Computed values

Calculations on a thermal MoF5–SiH3Cl ALD cycle for MoSi2 on the Mo/Si-terminated (110) face of tetragonal MoSi2 (doses: 10 Pa for 2 s then 100 Pa for 10 s, with 5 s purges) with a mean-field microkinetic model on r2SCAN+rVV10//rev-vdW-DF2 (worse than guessing on published processes) (remark: this model missed its lab check; growth from the precursor alone may be false; some by-products' volatility is assumed; no growth of MoSi2; that may be false, as this functional puts deposition too far uphill) yield a net Mo loading per cycle at T = 100 °C of 0.00 atoms/nm² and a net Si loading per cycle at T = 100 °C of 0.00 atoms/nm².
Calculations on thermal ALD of molybdenum films on Mo(111) from Mo(CO)6, with O2 as the second reactant (doses: 10 Pa for 2 s then 100 Pa for 10 s, with 5 s purges) with a mean-field microkinetic model on rev-vdW-DF2 (worse than guessing on published processes) (remark: this model missed its lab check; the model has no sink for the precursor's carbon, so any that stays limits growth; saturation is unsure, as dense layers rebuild the surface; unlimited, CVD-like growth from an endless supply of gas, with solid C favoured; the precursor alone deposits more if its residues can form a compound) yield a net Mo loading per cycle at T = 200 °C of 330 atoms/nm², a net Mo loading per cycle at T = 300 °C of 16000 atoms/nm² and a net Mo loading per cycle at T = 400 °C of 9200 atoms/nm².
Calculations on Mo5Si3-on-Mo5Si3(110) thermal ALD (Si-terminated starting surface, MoBr4 pulse then Si3H8 pulse) (doses: 10 Pa for 2 s then 100 Pa for 10 s, with 5 s purges) with a mean-field microkinetic model on RPBE//rev-vdW-DF2 (worse than guessing on published processes) (remark: this model missed its lab check; growth from the precursor alone may be false; some by-products' volatility is assumed; self-limited growth, off the film's composition; the amount may depend on the film's assumed reach) yield a net Mo loading per cycle at T = 400 °C of 6.4 atoms/nm² and a net Si loading per cycle at T = 400 °C of 13 atoms/nm².